the reaction Mo(C2H5)I3* → Mo(C2H4)I3* + H* on Mo(110)
functional: optB88-vdW//rev-vdW-DF2
remark: the same calculation in rev-vdW-DF2 missed its lab check
transition-state energy relative to the adsorbed reactant: 0.80 eV

CCHCHCHC(a) → CHCHCHC(a) + C(a) on Ru(0001) precovered with 9.8 × 10¹⁴ O atoms/cm², 1.02 nm² cell
functional: r2SCAN+rVV10//rev-vdW-DF2
remark: the same calculation in rev-vdW-DF2 missed its lab check on clean surfaces' barriers; the barrier may be too low, as DFT didn't follow the whole path
transition-state energy relative to the adsorbed reactant: 2.58 eV
activation barrier for the back reaction starting from separately adsorbed products: 1.18 eV
difference in gas-referenced transition-state energy between the covered and clean surfaces (covered − clean): 2.68 eV